First-principles data

| compound | space group | case | theory | result |
|---|---|---|---|---|
| GeMgN4Si2 | I-4, tetragonal | under an applied pressure of 4 GPa | DFT-PBEsol | atomic volume 11.1 Å³ per atom |
| O6RuSr2Zr | I4/m, tetragonal | - | DFT-PBEsol | near-Fermi-level density of states (DOS, window half-width ≈ 0.2 eV) 0.272 states/eV per atom; spin polarization near the Fermi level -95.74 %; largest local magnetic moment (spin contribution) 1.402 μ_B |
| BiCu2 | P63/mmc, hexagonal | under an applied pressure of 6 GPa | PET-OMat-S (machine-learned potential) | atomic volume 17.0 Å³ per atom |
| SnSi5Ge6 | P3m1 | +1.5% biaxial strain in the (0001) plane | DFT-r2SCAN | atomic volume 23.1 Å³ per atom |